When CuMo (P4/mmm, tetragonal) is calculated with LDA, the heat of formation is 0.24 eV per atom.
We ran optB88-vdW on PdRu4Si5 (P4/mmm, tetragonal) (remark: doubtful: it includes the strain energy of another functional's geometry) and found that its heat of formation is -0.31 eV per atom.
When CoCu4Pt2 (P1, triclinic) is calculated with r2SCAN (remark: doubtful: it includes the strain energy of another functional's geometry), the heat of formation is -0.06 eV per atom.
When Mg5S4Se2Sr (C2, monoclinic) is calculated with PBEsol, the heat of formation is -1.48 eV per atom.
When tantalum phosphide (I4_1md, tetragonal) is calculated with HSE06 (remark: doubtful: it includes the strain energy of another functional's geometry), the heat of formation is -1.11 eV per atom.
We ran HSE06 on IrLa3Pt2 (C2/m, monoclinic) (remark: doubtful: it includes the strain energy of another functional's geometry) and found that its heat of formation is -1.13 eV per atom.
We ran r2SCAN on CuIr2Nb (I4/mmm, tetragonal) and found that its heat of formation is -0.43 eV per atom.
When WRu2Zn (P4/mmm) is calculated with r2SCAN, the heat of formation is -0.12 eV per atom.
We ran LDA on Bi4CsKMg4Na2 (I4mm, tetragonal) (remark: doubtful: it includes the strain energy of another functional's geometry) and found that its heat of formation is -0.47 eV per atom.
We ran optB88-vdW on PdNi2B (Cmcm) (remark: doubtful: it includes the strain energy of another functional's geometry) and found that its heat of formation is -0.20 eV per atom.
We ran PBEsol on ordered K0.5Li0.5Br (Cmcm, orthorhombic) and found that its heat of formation is -1.76 eV per atom.
We ran r²SCAN+rVV10 on CdCu2GeS3Se (Cm, monoclinic) and found that its heat of formation is -0.53 eV per atom.
We ran rMS-RPBEl on an atomically thin sheet of CS2V2 (P-3m1, trigonal) (1-layer-thick film) (remark: doubtful: it includes the strain energy of another functional's geometry) and found that its heat of formation is -0.73 eV per atom.
We ran r2SCAN on GeInLa3 (Fmmm, orthorhombic) and found that its heat of formation is -0.70 eV per atom.
When AuPd3Zn4 (P4/mmm, tetragonal) is calculated with vdW-DF2 (remark: doubtful: it includes the strain energy of another functional's geometry), the heat of formation is -0.36 eV per atom.
We ran PBEsol on Sb2SrTi (R-3m, rhombohedral) and found that its heat of formation is -0.66 eV per atom.